Simulation summary

triclinic ordered Sb2Se0.5Te2.5 (P1) by r²SCAN (remark: doubtful: the gap is so narrow that the bands may be inverted) -> hole mass (harmonic mean over directions) 0.106 m_e
KLaZr2O6 (I-42m), -3.6% biaxial strain in the (001) plane by GGA-PBEsol -> hole mass (harmonic mean over directions) 1.284 m_e, energy relative to the unstrained cell 34.68 meV/atom, mean in-plane stress, positive in tension -11.43 GPa
monoclinic Al6P3As2Sb (Cm) by PBEsol+D3 -> hole mass (harmonic mean over directions) 0.284 m_e
trigonal In2GaAl5N8 (P3m1), +1.6% (0001) biaxial strain by GGA-PBE -> hole mass (harmonic mean over directions) 0.806 m_e, energy relative to the unstrained cell 6.414 meV/atom, mean in-plane stress, positive in tension 5.311 GPa
orthorhombic Nb2O5 (Pbam), +1% strain applied along the [010] axis by revTPSS (remark: doubtful) -> hole mass (harmonic mean over directions) 3.849 m_e
wurtzite AlSb, +1.5% (0001) biaxial strain by optB88-vdW -> hole mass (harmonic mean over directions) 0.197 m_e, energy relative to the unstrained cell 4.725 meV/atom, mean in-plane stress, positive in tension 1.637 GPa [experiment: unstrained AlSb (F-43m): hole mass = 0.39 m_e]
rhombohedral SnGeSeTe (R3m), +3.38% shear deformation between [0001] and [1-100] by r²SCAN -> hole mass (harmonic mean over directions) 0.103 m_e
SnWO5 (Pmn21) by GGA-PBE -> hole mass (harmonic mean over directions) 2.445 m_e
tetragonal CdHgZn2Te4 (I-4) by PBE+D3(BJ) -> hole mass (harmonic mean over directions) 0.117 m_e
tetragonal ScGaAlN3 (I4mm) by GGA-PBE -> hole mass (harmonic mean over directions) 0.323 m_e, shear modulus (Hill average) 143.1 GPa, Young's modulus (Hill average) 348.5 GPa, elastic constant C11 418.1 GPa, elastic constant C12 37.59 GPa
Li2TaSbO6 (R3) by PBEsol+U (remark: doubtful) -> hole mass (harmonic mean over directions) 1.797 m_e
trigonal CdMgSSe (P3m1) by LDA -> hole mass (harmonic mean over directions) 0.374 m_e
trigonal Al5InSb6 (P31m) by RPBE -> hole mass (harmonic mean over directions) 0.151 m_e
cubic Sn3N4 (I-43d), under an applied pressure of 15 GPa by r²SCAN -> hole mass (harmonic mean over directions) 0.808 m_e
BaSrHfPbO6 (F-43m) by GGA-PBE (remark: doubtful) -> hole mass (harmonic mean over directions) 1.300 m_e
cubic Sr2SnTiO6 (Fm-3m), under an applied pressure of 5 GPa by GLLB-SC -> hole mass (harmonic mean over directions) 1.399 m_e